DFT results

At the DFT-LDA level, Pb<sub>2</sub>Sn<sub>6</sub>Se<sub>5</sub>S<sub>3</sub> (space group Cm, monoclinic) (remark: doubtful: it includes the strain energy of another functional's geometry) shows a formation energy referenced to the Pm phases of PbSn<sub>3</sub>S<sub>4</sub> and PbSn<sub>3</sub>Se<sub>4</sub> of 9.676 meV per atom.